## Ga₂Ni₄V₃ [#164]
r²SCAN results
⟨q_Bader⟩(V): 0.89 e
⟨q_Bader⟩(Ni): -0.63 e
⟨q_Bader⟩(Ga): -0.08 e

## PbRa₂TeO₆ [#225]
r²SCAN results
splitting of the top two valence bands: 0.97 eV

## GeNbS₃ [#62]
r2SCAN+rVV10 results
⟨q_Bader⟩(Ge): 0.92 e
⟨q_Bader⟩(Nb): 1.81 e
⟨q_Bader⟩(S): -0.91 e

## Pt₅Pd₂Zr [#69]
r²SCAN results
mean imaginary part of the interband dielectric function from 800 to 2500 nm: 62

## C9H14ClNO4S2 [P-1]
r2SCAN+rVV10 results
calculated bandgap: 3.8 eV

## C₄H₈Br₂O₂Zn [#14]
r2SCAN+rVV10 results
modulus of rigidity (G): 6.8 GPa
Young's modulus E: 17.5 GPa
Poisson's coefficient ν: 0.29
crystallographic density Dx: 2.59 g/cc
bulk modulus (K): 13.6 GPa
AU: 1.7

## Ir₂ZrK₃O₉ [#194]
r²SCAN results
V/N: 14 Å3/atom

## Sn₂Ni₉Fe [#123]
r²SCAN results
average volume of iron atoms by Bader partitioning: 10.2 Å^3
average volume of nickel atoms by Bader partitioning: 11.6 Å^3
average volume of tin atoms by Bader partitioning: 14.8 Å^3

## CoMg₂LaCa [#123]
r2SCAN + spin-orbit coupling results
μ_orb of Co (spins ∥ c): 0.054 μB
m_orb(Co) for M ∥ a: 0.030 μB

## YScAuZn [F-43m]
r²SCAN results
DOS at EF: 0.63 per eV per atom

## IrBe5 [F-43m]
r²SCAN results
DOS at EF: 0.30 per eV per atom

## BiSnAg₆ [#25]
r²SCAN results
ε2 at 3 eV excluding the intraband (Drude) term: 13
ε2 at 5 eV excluding the intraband (Drude) term: 4.3

## YGeS [#139]
r²SCAN results
PDOS(EF) of yttrium 4d orbitals per eV per atom of Y: 0.37
PDOS(EF) of germanium 4s orbitals per eV per atom of Ge: 0.033
PDOS(EF) of germanium 4p orbitals per eV per atom of Ge: 0.44
PDOS(EF) of sulfur 3p orbitals per eV per atom of S: 0.054

## RbI2 [I4/mmm]
r2SCAN+rVV10 results
splitting of the top two valence bands: 0.05 eV

## NiMgY₂O₆ [#14]
r2SCAN+U results
splitting of the top two valence bands: 0.01 eV

## Ga₄Ag₅Mg₂ [#2]
r²SCAN results
⟨q_Bader⟩(Mg): 1.57 e
⟨q_Bader⟩(Ag): -0.43 e
⟨q_Bader⟩(Ga): -0.25 e